DFT results

1. α-cristobalite SiO<sub>2</sub>(101) slab bearing 4.9 single silanols (≡Si-OH) per square nanometer of surface, band of the scissor of NH2 bonded to Mo (one mode per cell) at the reacting site after the step O-MoCl4* + NH3 → O-MoCl3(NH2)* + HCl (earlier: MoCl5 binds at O-H and loses Cl as HCl), 1.6 nm² cell: r²SCAN+rVV10 (remark: not checked against measurements; the product may have lower forms) absolute IR intensity A per cell (E-field perpendicular to the surface) 0.3 km/mol
2. HfO<sub>2</sub>(-111) (monoclinic, hydroxylated, terminal OH 2.3/nm², bridging OH 2.3/nm²), band of the O-H stretch of OH bonded to Hf (one mode per cell) at the reacting site after the step (O)2HfCl2* + H2O → (O)2HfCl(OH)* + HCl (earlier: HfCl4 binds at O-H and loses Cl as HCl, then the grafted group loses Cl as HCl to another O-H), 1.3 nm² cell: rev-vdW-DF2 (remark: not checked against measurements; the product may have lower forms) absolute IR intensity A per cell (E-field perpendicular to the surface) 10 km/mol
3. amorphous Al<sub>2</sub>O<sub>3</sub> with a surface OH density of 7.2 nm⁻², band of the Al-O stretch of OH bonded to Al (mixed with the bend of OH bonded to Al; the 3rd highest in wavenumber of 3 such; one mode per cell), 1.1 nm² cell: rev-vdW-DF2 (remark: not checked against measurements; one small patch, and a learned potential made the glass; less sure, as it couples to atoms that were held) absolute IR intensity A per cell (E-field perpendicular to the surface) 61 km/mol
4. Si(100)-(2×1) with 0.5 ML NH<sub>2</sub> and 0.5 ML H (one of each on every dimer, NH<sub>2</sub> all on one side of the row), band of the twist of NH2 bonded to Hf and Si (one mode per cell) at the reacting site after the step N-H* + HfCl4 → N-HfCl3* + HCl, 1.2 nm² cell: GGA-PBEsol (remark: not checked against measurements; the product may have lower forms; rough, from few k-points) IR intensity per cell summed over both in-plane directions 6.8 km/mol
5. β-Si<sub>3</sub>N<sub>4</sub>(0001) with 6.0 NH<sub>2</sub>/nm² and 6.0 NH/nm², band of the rock of CH3 bonded to N (the 3rd highest in wavenumber of 4 such; one mode per cell) at the reacting site after the step N-H* + SiMe2(NMe2)2 → N-SiMe2(NMe2)* + HNMe2, 1.5 nm² cell: GGA-PBEsol (remark: not checked against measurements; the product may have lower forms) absolute IR intensity A per cell (E-field perpendicular to the surface) 0.0 km/mol
6. ZrO<sub>2</sub>(-111) (monoclinic, hydroxylated, 4.5 bridging OH/nm²), band of the O-H stretch of OH bonded to two Zr (5 modes per cell) at the reacting site before the step O-H* + HfCl4 → O-HfCl3* + HCl, 1.3 nm² cell: rev-vdW-DF2 (remark: not checked against measurements) absolute IR intensity A per cell (E-field perpendicular to the surface) 35 km/mol
7. AlN(10-10) with NH<sub>2</sub> and H coadsorbed one per site on all first-layer Al and N atoms respectively, band of the bend of NH bonded to three Al (the lower in wavenumber of 2 such; 2 modes per cell) at the reacting site before the step N-H* + HfCl4 → N-HfCl3* + HCl, 0.9 nm² cell: r²SCAN+rVV10 (remark: not checked against measurements) absolute IR intensity A per cell (E-field perpendicular to the surface) 1.5 km/mol
8. clean Ru(0001) surface, band of the symmetric Si-C stretch of CH3 bonded to Ru and Si (mixed with the skeletal bend at Ru bonded to C, 9 Ru and Si; one mode per cell) at the reacting site before the step Cl* + SiMe3* → SiMe3Cl (earlier: SiMe3Cl dissociates at its bond to Cl), 1.0 nm² cell: rev-vdW-DF2 (remark: not checked against measurements) absolute IR intensity A per cell (E-field perpendicular to the surface) 0.7 km/mol
9. zinc-blende ZnS(110), with one H2S for each top Zn, a third of them split into SH and H, band of the bend of SH bonded to Zn (mixed with the bend of SH bonded to three Zn; one mode per cell), 1.2 nm² cell: r²SCAN+rVV10 (remark: not checked against measurements) absolute IR intensity A per cell (E-field perpendicular to the surface) 4.2 km/mol
10. clean Si0.75Ge0.25(001)-2×1, band of the umbrella of GeH3 bonded to Si (one mode per cell) at the reacting site after the step GeH4(g) → GeH3* + H* (at the two atoms of one dimer (bare Si and bare Si)), 2.4 nm² cell: r²SCAN+rVV10 (remark: not checked against measurements; this method's intensities are noisy on Si and Ge, and weak ones by twofold or more; the product may have lower forms) absolute IR intensity A per cell (E-field perpendicular to the surface) 86 km/mol
11. clean Mo(110) surface, band of the umbrella of CH3 bonded to C (one mode per cell) at the reacting site after the step EtSH → SEt* + H* (EtSH dissociates at a bond to H), 1.1 nm² cell: rev-vdW-DF2 (remark: not checked against measurements; the product may have lower forms) absolute IR intensity A per cell (E-field perpendicular to the surface) 0.0 km/mol